compound; symmetry; case; functional; result; measured
rutile GeO2; P42/mnm; -; GGA-PBE; "density 5.940 g/cm³; mean distance to the nearest neighbour 1.899 Å; lattice constant a 4.487 Å; lattice constant c 2.905 Å; mean distance from the Ge site to its 6 nearest neighbours 1.916 Å"; density = 6.239 g/cm³ (α, tetragonal, 293 K), a = 4.404, c = 2.858 Å (tetragonal)
Sn2InTaO6; P4/mmm, no. 123; -; HSE06@PBE; calculated smallest direct gap 2.810 eV; -
normal spinel Mg2SnO4; -; -; r²SCAN; bulk modulus 158 GPa; -
MnFePtCo5; Pmmm, no. 47; -1% axial strain in the [010] direction; SCAN; calculated band gap 0.00 eV; -
WGeSi; C2/m, no. 12; (010) plane strained biaxially by -1.2%; r²SCAN; "longest distance from Ge to its first shell of neighbours 2.734 Å; strain normal to the (010) plane 0.643 %"; -
Sn4N4Cl3Br; -; 2D sheet; HSE06; calculated band gap 2.62 eV; -
ScHfMo2Ga2; Amm2, no. 38; +1.5% axial strain in the [010] direction; GGA-PBEsol; "lattice constant a 8.633 Å; lattice constant b 5.309 Å; lattice constant c 9.027 Å; density 8.906 g/cm³; mean distance to the nearest neighbour 2.717 Å; shortest distance from Mo to its first shell of neighbours 2.513 Å"; -
GaPN2; P-62m; -; LDA; density of states within about 0.4 eV of the Fermi level 0.272 states/eV per atom; -
PbRuO3; Pm-3m, no. 221; -; r²SCAN; magnetic moment 0.43 μB/atom; -
beta-Y2Si2O7; C2/m; -0.8% uniaxial strain along [001]; HSE06@PBE; calculated smallest direct gap 6.547 eV; -
Janus SnSSe; -; (0001) plane strained biaxially by -0.75%; PBE+D3(BJ); strain normal to the (0001) plane 0.700 %; -
Ta2TiVC4; C2/m; -2.4% uniaxial strain along [010]; GGA-PBEsol; volume 10.1 Å³/atom; -